Within r2SCAN+rVV10, orthorhombic Sn₂La₅Te₂ (space group Cmce, #64) is found to have a mean Bader atomic volume of lanthanum of 26.5 Å³, a mean Bader atomic volume of tin of 38.0 Å³ and a mean Bader atomic volume of tellurium of 43.0 Å³.

Gd6C2O3N (space group C2/m) was studied in hybrid DFT (HSE06), where its calculated energy gap equals 0.00 eV.

monoclinic Nb₄Ti₄Ba₃O₂₁ (space group C2/c, #15) was studied in DFT (r2SCAN), where its electron effective mass me* at 4° from c equals 0.64 m_0, its b-axis electron effective mass equals 0.92 m_0 and its me* at 4° from the (100) plane normal equals 0.96 m_0.

W2Pd3Pt4 (space group C2/m) was studied in DFT (r2SCAN), where its elastic stiffness constant C11 equals 438 GPa, its elastic stiffness constant C12 equals 234 GPa, its elastic stiffness constant C13 equals 174 GPa, its elastic stiffness constant C22 equals 387 GPa, its elastic stiffness constant C23 equals 220 GPa and its elastic stiffness constant C33 equals 398 GPa.

triclinic C₁₀H₁₀F₆O (space group P1̄, #2) was studied in hybrid DFT (HSE06), where its calculated energy gap equals 5.42 eV.

Within DFT (r2SCAN), Sr2Mg12Au7 (space group P-6) is found to have a density of states at the Fermi energy of 0.43 per eV per atom.

Within hybrid DFT (HSE06), C10H12Br2O4 (space group P21/c) is found to have a calculated minimum direct energy gap of 3.54 eV and a calculated SOC-corrected band gap of 3.54 eV.

triclinic C₁₂H₂₀N₁₀O₆Zn (space group P1̄, #2) was studied in hybrid DFT (HSE06), where its calculated minimum direct energy gap equals 4.63 eV and its calculated SOC-corrected band gap equals 4.62 eV.

Within DFT (r2SCAN), tetragonal Ir₂NbTiLa (space group I4̄m2, #119) is found to have a reflectivity at 450 nm of 42 %, a reflectivity at 550 nm of 53 %, a reflectivity at 633 nm of 54 % and a reflectivity at 650 nm of 54 %.

Within r2SCAN+rVV10, triclinic SnAu₂K₂S₄ (space group P1̄, #2) is found to have a formation enthalpy of -0.78 eV/atom.

trigonal Sc₂AsBrCl (space group P3m1, #156) was studied in r2SCAN+rVV10, where its shortest Sc–As distance equals 2.65 Å, its shortest Sc–Cl distance equals 2.66 Å and its shortest Sc–Br distance equals 2.77 Å.

Within hybrid DFT (HSE06), orthorhombic CdFr₂S₂ (space group Ibam, #72) is found to have a calculated energy gap of 2.89 eV.

Within r2SCAN+rVV10, monoclinic RhLa₄Se₂S (space group P2/m, #10) is found to have an occupation n_5d per La atom of 2.0, an occupied La 5d band centre relative to EF of -2.80 eV, an occupation n_4f per La atom of 0.2, an occupied La 4f band centre relative to EF of -2.42 eV, an occupation n_4d per Rh atom of 8.3 and an occupied Rh 4d band centre relative to EF of -2.46 eV.

Within r2SCAN+rVV10, monoclinic CdAg₂GeTe₂Se₂ (space group C2, #5) is found to have a m*_DOS (electrons) of 0.079 m_0, a conduction-band effective DOS at 300 K of 5.6e+17 per cm³, an energy separation to the next conduction band of 1.67 eV, a hole effective mass mh* of 0.75 m_0, a hole density-of-states effective mass of 1.3 m_0 and an effective density of states in the valence band at 300 K of 3.6e+19 per cm³.

Within DFT (r2SCAN), orthorhombic Al₂BaSi₂ (space group Cmcm, #63) (remark: metallic, and in good metals electrons carry most of the heat) is found to have an electronic part of the thermal conductivity at 300 K derived from the electrical resistivity via the W–F law of 12 W/m-K, a Pugh's ratio B/G of 1.73, a longitudinal speed of sound of 5.56 km s⁻¹, a transverse speed of sound of 3.18 km s⁻¹, an average elastic wave velocity vm of 3.53 km s⁻¹, a θ_Debye of 364 K and a κ_min of 0.80 W/m-K.

hexagonal AuLaSi (space group P6₃/mmc, #194) was studied in DFT (r2SCAN), where its unscreened plasma frequency equals 2.50 eV, its rms electron group velocity at EF equals 4.13 ×10⁵ m/s, its electrical resistivity times electron MFP equals 36.2 ×10⁻¹⁶ Ω m², its plasma frequency along the direction where it is lowest equals 1.51 eV, its largest principal plasma frequency equals 2.87 eV and its ρλ product along the best axis equals 28.9 ×10⁻¹⁶ Ω m².

monoclinic Zn₃Pd₂Zr₂ (space group C2/m, #12) was studied in DFT (r2SCAN), where its elastic stiffness constant C11 equals 200 GPa, its elastic stiffness constant C12 equals 106 GPa, its elastic stiffness constant C13 equals 100 GPa, its elastic stiffness constant C22 equals 213 GPa, its elastic stiffness constant C23 equals 100 GPa and its elastic stiffness constant C33 equals 195 GPa.

Within DFT (r2SCAN), monoclinic CoCaBaN₂ (space group C2/m, #12) is found to have a K0 of 58 GPa.

Within DFT (r2SCAN), trigonal V₂ZrK₂O₈ (space group P3̄, #147) is found to have an unsigned quadrupole coupling constant (QCC) of Zr of 3.11 MHz, a maximum zirconium nuclear quadrupole resonance (NQR) frequency of 0.934 MHz, an EFG Vzz (V) of 0.078 ×10²¹ V/m², an electric field gradient asymmetry η at the vanadium nucleus of 0.00, an unsigned quadrupole coupling constant (QCC) of V of 0.098 MHz and a maximum vanadium nuclear quadrupole resonance (NQR) frequency of 0.021 MHz.

rhombohedral HfTl₄Te₄ (space group R3̄, #148) was studied in r2SCAN+rVV10, where its elastic stiffness constant C11 equals 42.7 GPa, its elastic stiffness constant C12 equals 18.0 GPa, its elastic stiffness constant C13 equals 23.2 GPa, its elastic stiffness constant C33 equals 34.1 GPa, its elastic stiffness constant C44 equals 15.5 GPa and its elastic stiffness constant C14 equals 4.1 GPa.

Within r2SCAN+U, monoclinic Fe₅Li₄Sb₃O₁₆ (space group Cm, #8) is found to have a shortest Li–O distance of 1.75 Å, a shortest Fe–O distance of 1.89 Å and a shortest Sb–O distance of 1.95 Å.

C3H6N7NaO2 (space group C2/c) was studied in r2SCAN+rVV10, where its occupation n_1s per H atom equals 0.5 and its barycentre of the filled part of the H 1s band referenced to the valence band edge Ev equals -6.44 eV.

Within DFT (r2SCAN), Na4Np3ZrS8 (space group R-3m) is found to have a magnetization M of 0.00 μ_B/atom.

orthorhombic AlCuPd (space group Cmcm, #63) was studied in DFT (r2SCAN) (remark: metallic, and in good metals electrons carry most of the heat), where its Pugh's ratio B/G equals 2.84, its longitudinal speed of sound equals 5.44 km s⁻¹, its transverse speed of sound equals 2.66 km s⁻¹, its average elastic wave velocity vm equals 2.99 km s⁻¹, its θ_Debye equals 376 K and its κ_min equals 1.1 W/m-K.